DFT results

anti-K2NiF4-type Ba4Bi2O (temperature: 300, bands: hse06, doping: 20) was studied in Boltzmann transport with scattering in proportion to the density of states (r²SCAN's bands fitted to HSE06's, with spin-orbit coupling), where its n-type Seebeck coefficient S (n = 10²⁰ cm⁻³, T = 300 K, scattering rate ∝ DOS) equals -12 μV/K and its Seebeck coefficient at room temperature and a hole concentration of 10²⁰ cm⁻³ (scattering rate proportional to the DOS) equals 5 μV/K.
Within scattering in proportion to the density of states in r²SCAN with spin-orbit coupling, AgCuHgSnTe4 (space group I-4) (temperature: 300, doping: 20) is found to have an n-type Seebeck coefficient S (n = 10²⁰ cm⁻³, T = 300 K, scattering rate ∝ DOS) of -22 μV/K and a Seebeck coefficient at room temperature and a hole concentration of 10²⁰ cm⁻³ (scattering rate proportional to the DOS) of -8 μV/K.